DFT results

Task: estimate the optB88-vdW+SOC result for CeSn (Cmcm) (on the lattice of CeGa).
Answer: magnetic moment 0.29 Bohr magnetons per atom

Q: What does LDA give for langasite-type Sr3Fe3Si2NbO14 (uud spin arrangement)?
A: The magnetic moment is 0.22 Bohr magnetons per atom.

Q: What does r2SCAN give for tetragonal MgCdCo2Ni2In2 (No. 115) (2 GPa)?
A: The magnetic moment is 0.35 Bohr magnetons per atom.

Task: estimate the r2SCAN result for monoclinic Hf2Fe7 (No. 12) (+3.38% [100]/[010] shear strain).
Answer: magnetic moment 1.73 Bohr magnetons per atom

Q: What does r2SCAN give for orthorhombic MnCo5Tl6 (No. 65) (remark: doubtful: it relaxed to a cell whose proportions differ from the given one's by over 8%)?
A: The magnetic moment is 1.03 Bohr magnetons per atom.

Q: What does r2SCAN give for orthorhombic LaRuMnSi2 (No. 22)?
A: The magnetic moment is 0.62 Bohr magnetons per atom.

Q: What does B3LYP give for tetragonal KRbNaHoF6 (No. 131)?
A: The magnetic moment is 0.40 Bohr magnetons per atom.

Q: What does r2SCAN give for monoclinic ScVTa2O8 (No. 3) (-3% (001) biaxial strain)?
A: The magnetic moment is 0.17 Bohr magnetons per atom.

Q: What does MS-B86bl give for tetragonal Mg5PrY2 (No. 139)?
A: The magnetic moment is 0.28 Bohr magnetons per atom.

Q: What does PBEsol+U+SOC give for tetragonal Mg2GdAg (No. 139) (1.5 GPa)?
A: The magnetic moment is 0.00 Bohr magnetons per atom.

Task: estimate the AM05 result for Hf2Mn3Ir (R-3m) (spins up-up-down).
Answer: magnetic moment 0.25 Bohr magnetons per atom

Task: estimate the PBEsol result for CrCo8 (I4/mmm) (remark: doubtful).
Answer: magnetic moment 0.94 Bohr magnetons per atom

Q: What does LDA give for tetragonal HfZrIr2Co2In2 (No. 115) (-2.4% (001) biaxial strain)?
A: The magnetic moment is 0.00 Bohr magnetons per atom.

Task: estimate the HSE06 result for Sr3MnFeO7 (Cmcm) (remark: not the ground state).
Answer: magnetic moment 0.58 Bohr magnetons per atom

Task: estimate the PBEsol result for ScFeSb (P63mc) (spins alternating (11-20) planes).
Answer: magnetic moment 0.00 Bohr magnetons per atom

Q: What does PBEsol give for Ruddlesden–Popper Sr3V2O7 (+1.2% uniaxial deformation along [100])?
A: The magnetic moment is 0.01 Bohr magnetons per atom.

Q: What does LDA give for orthorhombic CuSnO2 (No. 74) (remark: not the ground state)?
A: The magnetic moment is 0.00 Bohr magnetons per atom.

Task: estimate the SOGGA result for rhombohedral Cu2MoBr6 (No. 148).
Answer: magnetic moment 0.22 Bohr magnetons per atom

Task: estimate the r2SCAN+rVV10 result for CoZr4N5 (I4/m) (spins ferromagnetic).
Answer: magnetic moment 0.24 Bohr magnetons per atom

Task: estimate the HISS result for orthorhombic Fe5Hg (No. 65).
Answer: magnetic moment 2.66 Bohr magnetons per atom

Q: What does HSE06 give for tetragonal Ba2FeF6 (No. 139) (↑↓↑↓ spin stacking of (101) planes)?
A: The magnetic moment is 0.00 Bohr magnetons per atom.

Q: What does PBEsol give for tetragonal CrAlF6 (No. 123) (P4/mmm-ordered, unlike-pair fraction 33%)?
A: The magnetic moment is 0.38 Bohr magnetons per atom.

Task: estimate the LDA+U result for FeBi2O6 (Pnnm) (at 10 GPa).
Answer: magnetic moment 0.36 Bohr magnetons per atom

Task: estimate the LDA result for PdCoNi4 (Pmmm).
Answer: magnetic moment 0.76 Bohr magnetons per atom